Calculated properties

amorphous In-Ga oxide (In:Ga = 1:5), Ga atom (bonded to 4 O at 1.81 to 1.92 Å), defect-free, quenched sample 8; LAK on r²SCAN geometries (remark: such values missed their lab check; a learned potential made the glass); ⁷¹Ga quadrupolar coupling constant C_Q: 21.3 MHz
a-In-Ga-O (cation ratio In:Ga = 1:2), Ga atom (bonded to 4 O; 3.56 Å from the defect) at an O vacancy (charge +2; the missing O was bonded to 3 In and 1 Ga; nearest metals In at 2.3 Å, In at 2.3 Å, Ga at 2.5 Å, In at 2.9 Å and Ga at 3.6 Å); HSE06 on r²SCAN geometries (remark: such values missed their lab check; a learned potential made the glass; includes a lasting rearrangement of the glass); ⁷¹Ga quadrupolar coupling constant C_Q: -22.1 MHz
a-InGaZnO (In:Ga:Zn = 2:3:1), Ga atom (bonded to 5 O; 3.56 Å from the defect) at an O vacancy holding two H (charge +2; as one H on metal and a hydroxyl; the missing O was bonded to 1 In, 2 Ga and 1 Zn; nearest metals Ga at 1.8 Å, Ga at 2.3 Å, In at 2.4 Å, Zn at 2.8 Å and Ga at 3.4 Å); r2SCAN (remark: such values missed their lab check; a learned potential made the glass); ⁷¹Ga quadrupolar coupling constant C_Q: 12.8 MHz; electric field gradient asymmetry parameter: 0.59
glassy Ga₂O₃, Ga atom (with a share of the trapped electrons; neighbours O at 1.85, 1.90 and 1.93 Å; nearest metal Ga at 2.47 Å; 3.62 Å from the defect) at interstitial H (charge -1; as a hydroxyl; nearest metals Ga at 2.4 Å, Ga at 2.4 Å, Ga at 2.6 Å, Ga at 2.6 Å and Ga at 2.6 Å); HSE06 on r²SCAN geometries (remark: such values missed their lab check; a learned potential made the glass; metals trap two of the electrons; includes a lasting rearrangement of the glass); ⁷¹Ga quadrupolar coupling constant C_Q: -22.2 MHz; electric field gradient asymmetry parameter: 0.75
amorphous Ga-Zn oxide (Ga:Zn = 2:1), Ga atom (bonded to 4 O at 1.83 to 1.90 Å) (the highest in coupling of 3 such), defect-free, quenched sample 6; r²SCAN with semicore states (remark: such values missed their lab check; a learned potential made the glass); ⁷¹Ga quadrupolar coupling constant C_Q: 14.7 MHz
amorphous Ga-Zn oxide (Ga:Zn = 5:1), Ga atom (bonded to 5 O at 1.87 to 2.23 Å), defect-free, quenched sample 6; r²SCAN with semicore states (remark: such values missed their lab check; a learned potential made the glass); ⁷¹Ga quadrupolar coupling constant C_Q: -12.0 MHz
a-Ga-Zn-O (cation ratio Ga:Zn = 1:1), Ga atom (bonded to 4 O; 2.52 Å from the defect) at an O vacancy holding two H (charge +2; as one H on metal and a hydroxyl; the missing O was bonded to 2 Ga and 1 Zn; nearest metals Ga at 1.9 Å, Ga at 1.9 Å, Ga at 3.5 Å, Zn at 3.8 Å and Ga at 3.8 Å); r2SCAN (remark: such values missed their lab check; a learned potential made the glass; includes a lasting rearrangement of the glass; the sign means little, as η is near 1); ⁷¹Ga quadrupolar coupling constant C_Q: -24.9 MHz; electric field gradient asymmetry parameter: 0.99
a-InGaZnO (In:Ga:Zn = 1:4:1), Ga atom (bonded to 4 O; 3.16 Å from the defect) at an O vacancy (charge 0; the missing O was bonded to 2 Ga; nearest metals Ga at 1.7 Å, Ga at 1.7 Å, Zn at 2.7 Å, Ga at 2.9 Å and Zn at 3.1 Å); HSE06 on r²SCAN geometries (remark: such values missed their lab check; a learned potential made the glass); ⁷¹Ga quadrupolar coupling constant C_Q: -23.0 MHz